Computed values

## SrPbS2O8 [P-3m1]
MACE-MPA-0 (machine-learned potential) results
Voigt–Reuss–Hill shear modulus: 11.78 GPa
E_VRH: 32.40 GPa
C11: 67.35 GPa
C12: 34.26 GPa
C13: 28.16 GPa
C33: 75.22 GPa